Computed values

Calculations on the reaction [CHO2]* + Ru(EtCp)2 → EtCp* + [CHO2]Ru(EtCp) (Ru(EtCp)2 = bis(ethylcyclopentadienyl)ruthenium) at a full inhibitor layer of HCOOH (bound by HCOOH + OH* → CHO2* + H2O; 1.4 per nm²), less one molecule per cell, on methylated a-SiO₂ representing SiOCH, with surface densities of 2.8 nm⁻² for Si-CH₃ and 1.4 nm⁻² for OH (lateral cell area: 1.45 nm²) with r²SCAN+rVV10 (remark: not checked against measurements; from a constrained structure, not a true saddle; one patch of a glass that a learned potential made; the slab may have a lower form) yield a transition-state energy relative to the separated reactants of 2.89 eV and a ΔE‡ (from the adsorbed state) of 3.55 eV.